Simulation summary

Crystal, Space group, System, Method, Remark, Result
MoCl2(ads) → MoCl(ads) + Cl(ads) on the Mo(111) surface, -, -, rev-vdW-DF2, this method missed its lab check, barrier height from the adsorbed reactant to the transition state 0.23 eV
gaseous WCl2Br3, -, name: tribromodichlorotungsten, ωB97X-D3(BJ), -, shortest W–Cl bond length (central atom to ligand) 2.214 Å; longest W–Cl distance from the central atom to a ligand 2.296 Å; shortest W–Br bond length (central atom to ligand) 2.383 Å; longest W–Br distance from the central atom to a ligand 2.438 Å; θ_min(Br–W–Br) 89 deg; maximum Br-W-Br angle 118 deg
gaseous [LiH]2, -, name: lithium hydride dimer, CCSD(T)//ωB97X-D3(BJ), not checked against measurements, first vertical ionization energy 8.42 eV; AIE 7.13 eV
HfZrO4, "Pc, monoclinic", "N interstitial, polar orthorhombic phase, Hf and Zr in alternate (001) planes, charge +2, spin 1/2, about C1 symmetry, nucleus: O with 2 Zr at 2.06 to 2.18 Å and 1 Hf at 2.09 Å, 2.49 Å from the atom with the most spin", HSE06, -, ¹⁷O isotropic hyperfine coupling constant -6.03 MHz; anisotropic ¹⁷O hyperfine coupling constant b (A∥ = a + 2b) -3.21 MHz; ¹⁷O CQ 1.96 MHz; electric field gradient asymmetry parameter 0.10; N↑ − N↓ in the atom's Voronoi cell 0.017 electrons; PAW-sphere s spin population of the atom 0.001 electrons
P63mc phase of GaN incorporating 1.2×10²¹ Si atoms per cm³ in place of 2.78% of its Ga atoms, -, "periodic array of neutral dopants, at the undoped r2SCAN lattice, no spin-orbit coupling", LAK on r2SCAN geometries, the same calculation in HSE06 missed its lab check, Burstein–Moss shift of the undoped host at the same electron concentration in the rigid-band approximation 1.488 eV; optical effective mass of the undoped host in the rigid-band approximation at the same electron concentration 0.460 m_0; unscreened plasma energy of the undoped host in the rigid-band approximation at the same electron concentration 1.91 eV
cubic In2O3, -, "substitutional Ga impurity at the In site, charge 0, on the In site with 6 O at 2.18 Å, atom: O with 1 Ga at 2.05 Å and 3 In at 2.15 to 2.23 Å, 2.0 Å from the defect", r2SCAN, -, ground-state q_Bader(O) -1.29 e; shift in the QTAIM atomic charge of O from its value in the defect-free crystal 0.00 e
C_Si defect near the polar-face SiO2/4H-SiC interface, -, "1.4 Å into the 4H-SiC from interface 2, the C face, (000-1), of 4H-SiC against SiO2, at a site bonded to 4 C", HSE06, one site in one model, "net spin magnetic moment in charge state 0 0.00 μB; shortest bond distance from the C atom, to a neighboring C, charge state 0 1.651 Å; net atomic charge on the C atom from IAO population analysis, charge state 0 0.08 e"
pristine Ru(0001), -, "reaction Hf(OtBu)4 → C16H35HfO4* + H* (by C-H scission; Hf(OtBu)4 = tetrakis(tert-butoxo)hafnium) at a full inhibitor layer of ethanol (bound by EtOH → C2H5O* + ½ H2; 5.7 per nm²), 1.57 nm² cell, gas at 10 Pa", transition-state theory on rev-vdW-DF2//r2SCAN+rVV10, "not checked against measurements; assumes that the H is carried off; the inhibitors move aside, over an unknown barrier; with estimated vibrations", "log₁₀ of the net reaction rate per surface site (s⁻¹) at 150 °C, side reactions ignored -19.6; log₁₀ of the net reaction rate per surface site (s⁻¹) at 250 °C, side reactions ignored -17.0; log₁₀ of the net reaction rate per surface site (s⁻¹) at 350 °C, side reactions ignored -15.1"
amorphous phase of In-Ga-Zn-O with 2:1:3 cation stoichiometry, -, "Zn atom (bonded to 4 O; 2.45 Å from the defect) at interstitial H (charge +1; as a hydroxyl; nearest metals Zn at 2.3 Å, In at 2.3 Å, Zn at 2.4 Å, Ga at 2.7 Å and Zn at 3.0 Å)", HSE06 on r2SCAN geometries, such values missed their lab check; a learned potential made the glass, C_Q (e²qQ/h) of ⁶⁷Zn 28.4 MHz
outward diffusion of N at the Pt(111) surface, -, "2.1 N atoms/nm², from its most stable site up to 2.15 Å deep to that on the surface", RPBE on rescaled rev-vdW-DF2 geometries, -, "effective barrier for the overall process, ZPE not included 0.14 eV"
reaction CH2C* → CH2* + C* on Si-terminated HfSi(210) (axes b < c < a), -, -, r2SCAN+rVV10//rev-vdW-DF2, the same calculation in rev-vdW-DF2 missed its lab check, barrier height from the adsorbed reactant to the transition state 2.16 eV
CuCl2(001) slab, -, "top Cu atom (originally bonded to 4 Cl) carrying 1 en (en = ethylenediamine), 1.67 nm² cell", r2SCAN+rVV10, a lower magnetic state may exist, "net Bader charge on the Cu atom 1.03 e; Q_Bader(ligands, total) 0.37 e; Cu atom outward displacement 2.36 Å; shortest bond length between the Cu atom and the surface 2.27 Å; number of surface bonds retained by the Cu atom 3"
OsAl, "Pm-3m, cubic", "F diffusing interstitially, under 1 bar each of HF and H2, as if the solution stayed dilute and no compound formed", RPBE + harmonic transition-state theory on rescaled r2SCAN geometries and vibrations, not checked against measurements, "log10 P (permeability in atoms/m/s, T = 100 °C) -44.9; log10 P (permeability in atoms/m/s, T = 400 °C) -16.9; log10 P (permeability in atoms/m/s, T = 800 °C) -3.8"
Ir(C2H5)F5(ads) → IrF5(ads) + C2H5(ads) on mixed-terminated (Al/Ir) IrAl(110), -, -, r2SCAN+rVV10//rev-vdW-DF2, this method puts whole depositions too far uphill, "reaction energy E_rxn, non-interacting separate adsorbates -0.99 eV"
low-density non-crystalline InGaZnO4 (mass density 5.24 g/cm³), -, "Zn atom (bonded to 4 O; to 5 O without the defect; 2.65 Å from the defect) at an O vacancy holding one H (charge +1; as H on metal; the missing O was bonded to 2 Ga and 1 Zn; nearest metals Ga at 1.9 Å, Zn at 2.7 Å, Ga at 3.1 Å, Zn at 3.2 Å and Ga at 3.3 Å)", HSE06 on r2SCAN geometries, such values missed their lab check; a learned potential made the glass, C_Q (e²qQ/h) of ⁶⁷Zn 16.0 MHz
perovskite polymorph of SrTiO3, -, "(110) film at +2% biaxial strain, space group Cc", r2SCAN+rVV10, not checked against measurements, average Sr bond length 2.761 Å; smallest nearest-neighbor distance around Sr 2.626 Å; Sr effective coordination number 11.4; maximum deviation of strontium from its ideal crystallographic position 0.12 Å; average Ti bond length 1.950 Å; smallest nearest-neighbor distance around Ti 1.875 Å